| Compound | System | Theory | Remark | Result |
|---|---|---|---|---|
| oxygen-doped cubic BN (space group F-43m), 3.12% N-site substitution, 2.7×10²¹ cm⁻³ | neutral dopants in a periodic supercell, undoped r2SCAN lattice parameters, without SOC | HSE06 on r2SCAN geometries | not checked against measurements | conduction band edge shift ΔE_c on doping (lowest split level) -0.801 eV; spectral weight of the lowest level of the split conduction band edge 31 %; doping-induced shift of the second-lowest level of the split conduction band edge 0.056 eV; CB-edge spectral weight in the 2nd-lowest split level 67 % |
| heavily Te-doped diamond (Fd-3m, doping concentration 5.5 × 10²¹ cm⁻³, 3.12% of C lattice sites) | without spin-orbit coupling, r2SCAN cell size and shape kept as before doping, periodically spaced neutral dopants, local point group 3m | LAK on r2SCAN geometries | not checked against measurements; another form is close in energy, and other methods may prefer it; its carriers are neither clearly free nor bound; the conduction band edge is ill-defined | conduction band edge shift ΔE_c on doping (lowest split level) -0.920 eV; spectral weight of the lowest level of the split conduction band edge 64 %; doping-induced shift of the second-lowest level of the split conduction band edge 0.139 eV; CB-edge spectral weight in the 2nd-lowest split level 25 % |
| BAs (F-43m) with 3.12% of the As atoms replaced by O (1.1×10²¹ cm⁻³) | neutral dopants in a periodic supercell, undoped r2SCAN lattice parameters, C_2v site symmetry, without SOC | TASK on r2SCAN geometries | not checked against measurements; another form is close in energy, and other methods may prefer it | shift upon doping of the lowest component of the split minority-spin CBM -0.218 eV; weight of the conduction band minimum (CBM) state in its lowest split level, minority spin 37 %; doping-induced energy shift of the second-lowest CBM sublevel, minority spin 0.091 eV; spectral weight of the 2nd-lowest sublevel of the split CB edge for minority spin 23 %; ΔE on doping of the third-lowest level into which the CB edge splits, minority spin 0.415 eV; third-lowest split CB-edge level spectral weight, minority spin 35 % |
| Ge (Fd-3m) doped with 1.56 at.% substitutional Cd (6.8×10²⁰ cm⁻³) | neutral dopants arranged periodically, fixed undoped r2SCAN cell, without spin-orbit interaction, E_c evaluated at L | LAK on r2SCAN geometries | not checked against measurements | conduction band edge shift ΔE_c on doping (lowest split level) 0.041 eV; spectral weight of the lowest level of the split conduction band edge 82 %; doping-induced shift of the second-lowest level of the split conduction band edge 0.281 eV; CB-edge spectral weight in the 2nd-lowest split level 11 % |
| Mg-substituted 4H-SiC (P63mc, 6.25% of Si atoms replaced, dopant density 3.0×10²¹ cm⁻³) | periodic neutral impurity centers of 3m symmetry, pseudo-cubic site with a first shell of 4 C, pristine r2SCAN lattice vectors, non-SOC calculation | TASK on r2SCAN geometries | not checked against measurements; another form is close in energy, and other methods may prefer it | shift upon doping of the lowest component of the split minority-spin CBM -0.007 eV; weight of the conduction band minimum (CBM) state in its lowest split level, minority spin 61 %; doping-induced energy shift of the second-lowest CBM sublevel, minority spin 0.381 eV; spectral weight of the 2nd-lowest sublevel of the split CB edge for minority spin 35 % |
| Pb-substituted 4H-SiC (P63mc, 2.78% of C atoms replaced, dopant density 1.3×10²¹ cm⁻³) | charge-neutral periodic doping, hexagonal site bonded to 4 silicon atoms, cell fixed to the undoped r2SCAN lattice, dopant site symmetry 3m, no spin-orbit interaction | HSE06 on r2SCAN geometries | not checked against measurements; another form is close in energy, and other methods may prefer it | conduction band edge shift ΔE_c on doping (lowest split level) -0.091 eV; spectral weight of the lowest level of the split conduction band edge 76 %; doping-induced shift of the second-lowest level of the split conduction band edge 0.079 eV; CB-edge spectral weight in the 2nd-lowest split level 14 % |
| ZnTe (F-43m) with In replacing 1.56% of the Zn atoms (2.8×10²⁰ cm⁻³) | periodically repeated neutral impurity, at the pure host's r2SCAN+rVV10 lattice constants, SOC not included | LAK on r2SCAN geometries | not checked against measurements | shift upon doping of the lowest component of the split minority-spin CBM -0.058 eV; weight of the conduction band minimum (CBM) state in its lowest split level, minority spin 68 %; doping-induced energy shift of the second-lowest CBM sublevel, minority spin 0.071 eV; spectral weight of the 2nd-lowest sublevel of the split CB edge for minority spin 31 % |
| Ge (Fd-3m) with Be on 3.12% of the Ge sites (1.4×10²¹ cm⁻³) | periodic array of neutral dopants, at the undoped r2SCAN lattice, no spin-orbit coupling, conduction band edge taken at L | DFT-r2SCAN | not checked against measurements | conduction band edge shift ΔE_c on doping (lowest split level) 0.113 eV; spectral weight of the lowest level of the split conduction band edge 74 %; doping-induced shift of the second-lowest level of the split conduction band edge 0.471 eV; CB-edge spectral weight in the 2nd-lowest split level 20 % |
| Hf-doped MgZnO2 (Pmc2₁), 12.5% Hf_Mg, 2.6×10²¹ cm⁻³ | ordered alloy, periodic neutral dopants, undoped r2SCAN lattice parameters, site sym. m, w/o SOC | TASK on r2SCAN geometries | not checked against measurements; the host is distorted throughout the cell; the conduction band edge is ill-defined | conduction band edge shift ΔE_c on doping (lowest split level) -1.125 eV; spectral weight of the lowest level of the split conduction band edge 63 %; doping-induced shift of the second-lowest level of the split conduction band edge 1.110 eV; CB-edge spectral weight in the 2nd-lowest split level 31 % |
| Fd-3m germanium host with selenium impurities at 3.12% occupancy of the Ge site (1.4×10²¹ cm⁻³) | neutral dopants arranged periodically, fixed undoped r2SCAN cell, without spin-orbit interaction, E_c evaluated at L | DFT-r2SCAN | not checked against measurements; its carriers are neither clearly free nor bound; the conduction band edge is ill-defined | conduction band edge shift ΔE_c on doping (lowest split level) -0.750 eV; spectral weight of the lowest level of the split conduction band edge 21 %; doping-induced shift of the second-lowest level of the split conduction band edge -0.054 eV; CB-edge spectral weight in the 2nd-lowest split level 74 % |
| ZnSe (F-43m) with In on 1.56% of the Zn sites (3.4×10²⁰ cm⁻³) | periodic array of neutral dopants, at the undoped r2SCAN lattice, no spin-orbit coupling | TASK on r2SCAN geometries | not checked against measurements; its carriers are neither clearly free nor bound; the conduction band edge is ill-defined | energy change from undoped to doped crystal for the lowest majority-spin sublevel of the conduction band minimum -0.241 eV; spectral weight (lowest level of the split CB edge, majority spin) 62 %; ΔE on doping (2nd-lowest sublevel of the split CB edge, majority spin) 0.240 eV; spectral weight of the second-lowest level into which the conduction band edge splits, majority spin 37 % |
| hexagonal 2H-WSe2 (P63/mmc) with W sites 4.17% occupied by Fe (6.7×10²⁰ dopants/cm³) | bulk layered crystal, ordered array of neutral dopants, lattice fixed at undoped r2SCAN+rVV10, site symmetry -6m2, no SOC | TASK on r2SCAN+rVV10 geometries | not checked against measurements; another form is close in energy, and other methods may prefer it | shift upon doping of the lowest component of the split minority-spin CBM -0.286 eV; weight of the conduction band minimum (CBM) state in its lowest split level, minority spin 8 %; doping-induced energy shift of the second-lowest CBM sublevel, minority spin -0.013 eV; spectral weight of the 2nd-lowest sublevel of the split CB edge for minority spin 86 % |